Computed values

| crystal | symmetry | functional | resistivity times mean free path along worst axis [×10⁻¹⁶ Ω m²] | spin polarisation of current [%] |
|---|---|---|---|---|
| MgNi9In2 | R-3m | r2SCAN | 19.2 | 35 |